Calculated properties

Measurements on bulk CdS (P63mc) find a band gap of 2.4 eV (295 K).
Task: estimate the HSE12s result for a (11-20)-oriented surface of CdS [#160] (6.2 Å thick film).
Answer: calculated band gap 2.96 eV

Task: estimate the HISS result for a substitutional Ge impurity at the Al site (GeAl) in Ga3AlSe3S [#186] (1 of 6 replaced).
Answer: calculated widest gap near the Fermi level 1.014 eV, calculated gap between filled and empty levels 0.083 eV, net spin moment of the cell 1 μB and largest spin moment on one atom 0.160 μB